Calculated properties

PBEsol gives Sn3CdPb2S6 (C2/m, #12) (remark: without LO-TO splitting) a top optical phonon of 245 cm-1.
SevenNet-l3i5 (machine-learned potential) gives Ni3Nb (R-3m, #166) (remark: without LO-TO splitting) a top optical phonon of 268 cm-1.
HSE06+D3(BJ) gives C7H5IO2 (P21, #4) (under an applied pressure of 1.5 GPa) (remark: without LO-TO splitting) a top optical phonon of 3239 cm-1.
HSE06 gives RuTa7 (I4/mmm, #139) (remark: without LO-TO splitting) a top optical phonon of 193 cm-1.
PBEsol predicts that CdHg3STe3 (Amm2) (remark: without LO-TO splitting) has a top optical phonon of 220 cm-1.
PBEsol gives CaBa2Sb2 (P-3m1, #164) (remark: without LO-TO splitting) a top optical phonon of 130 cm-1.
SevenNet-l3i5 (machine-learned potential) predicts that NiCu5Sn2 (Pmm2) (remark: without LO-TO splitting) has a top optical phonon of 225 cm-1.
PET-OMat-S (machine-learned potential) predicts that AgLi2Sr (Cmcm, #63) (remark: without LO-TO splitting) has a top optical phonon of 309 cm-1.
MACE-MPA-0 (machine-learned potential) gives ZrY2N3 (P-3m1, #164) (remark: without LO-TO splitting) a top optical phonon of 491 cm-1.
PET-OMat-S (machine-learned potential) gives PbMg3SrN4 (Cm, #8) (remark: without LO-TO splitting) a top optical phonon of 612 cm-1.
MACE-MPA-0 (machine-learned potential) gives HgCu2SiSeTe3 (Cm, #8) (remark: without LO-TO splitting) a top optical phonon of 330 cm-1.
MACE-MPA-0 (machine-learned potential) predicts that Hg3CdS2Te2 (R3m, #160) (remark: without LO-TO splitting) has a top optical phonon of 246 cm-1.
PBEsol predicts that AgNb4 (I4/m, #87) (remark: without LO-TO splitting) has a top optical phonon of 213 cm-1.
rVV10 predicts that C14H14N4O6 (P-1, #2) (+3% axial strain along [100] at fixed cross-section) (remark: without LO-TO splitting) has a top optical phonon of 3317 cm-1.
MACE-MPA-0 (machine-learned potential) gives RhCrMo2N (P4/mmm, #123) (remark: without LO-TO splitting) a top optical phonon of 470 cm-1.
SevenNet-0+D3(BJ) (machine-learned potential) predicts that NaSnPO5 (C2/c) (remark: without LO-TO splitting) has a top optical phonon of 1009 cm-1.